formula & symmetry & functional & result \\
\hline
Mg₇In₅ intermetallic & C2/m & r2SCAN & ωp 6.22 eV; root mean square (RMS) electron velocity on the Fermi surface 9.40 ×10⁵ m/s; λ × ρ0 13.0 ×10⁻¹⁶ Ω m²; minimum unscreened plasma frequency 5.82 eV; plasma frequency along the direction where it is highest 6.51 eV; resistivity–mean free path product along the best axis 12.2 ×10⁻¹⁶ Ω m² \\
Fe3Sb & Fm-3m & r2SCAN & ωp 5.68 eV; root mean square (RMS) electron velocity on the Fermi surface 4.83 ×10⁵ m/s; λ × ρ0 9.16 ×10⁻¹⁶ Ω m²; degree of spin polarization of the current 63 % \\